Task: estimate the HSE06+D3(BJ) result for Mo on Al's site near the interface of amorphous Al2O3 on monolayer MoS2 (5.0 Å into the amorphous Al2O3 from interface 1, at a site bonded to 4 O) (remark: one site in one model; includes a wider rearrangement of the stack; not converged with the cell's size; this method missed its lab check; includes rebonding).
Answer: vertical +2→+1 CTL above the VBM of 1L MoS2 2.30 eV, structural relaxation energy after vertical charging, q = +2 to q = +1 1.11 eV, vertical +1→+2 CTL above the VBM of 1L MoS2 0.09 eV, structural relaxation energy after vertical charging, q = +1 to q = +2 1.10 eV and mass-weighted structural difference between the equilibrium geometries in charge states +2 and +1 7.5 amu^½ Å

Task: estimate the HSE06+D3(BJ) result for a near-interfacial H_i defect in the a-SiO2/single-layer MoS2 heterostructure (interface 1, 0.4 Å deep in monolayer MoS2, binds 1 O when in charge state +1 and 1 S when in charge state -1) (remark: one site in one model; this method missed its lab check).
Answer: vertical 0→-1 CTL above the VBM of 1L MoS2 2.18 eV, structural relaxation energy after vertical charging, q = 0 to q = -1 0.30 eV, vertical -1→0 CTL above the VBM of 1L MoS2 1.67 eV, structural relaxation energy after vertical charging, q = -1 to q = 0 0.21 eV and mass-weighted structural difference between the equilibrium geometries in charge states 0 and -1 5.5 amu^½ Å